First-principles data

formula & symmetry & case & theory & remark & surface energy γ [J/m2] \\
\hline
GaSb & I-4m2 & (100) surface, 8.2 Å film & r2SCAN+D3(BJ) & doubtful: it includes the strain energy of another functional's geometry & 0.63 \\
RhRu(001) surface & C2/m & film 13.8 angstroms in thickness & DFT-PBE & - & 2.50 \\